{"compound": "zinc-blende gallium arsenide", "space_group": "No. 216", "system": "pair made of tin substituting for gallium and oxygen substituting for arsenic, charge +1, spin 1/2, about C3v symmetry, nucleus: As with 4 Ga at 2.45 to 2.46 Å, 6.26 Å from the atom with the most spin, mean of 3 alike", "method": "HSE06 hybrid DFT", "remark": "this charge is never the stable one; the isotropic part lacks core polarization; in a test radical the isotropic part was over 25% off the all-electron value", "Fermi contact hyperfine constant of ⁷⁵As [MHz]": 22.4, "⁷⁵As anisotropic hyperfine constant b (A∥ = a + 2b) [MHz]": 7.75}